{"compound": "CuAu-I AlAs2Ga", "system": "rhodium substituting for gallium, chemically ordered alloy", "method": "DD-RSH-CAM", "shortest Rh–As bond length, q = +2 [Å]": 2.35, "off-centre displacement of the Rh atom at charge +2 [Å]": 0.07, "shortest Rh–As bond length, q = +1 [Å]": 2.38, "off-centre displacement of the Rh atom at charge +1 [Å]": 0.04, "shortest Rh–As bond length, q = 0 [Å]": 2.40, "off-centre displacement of the Rh atom at charge 0 [Å]": 0.01}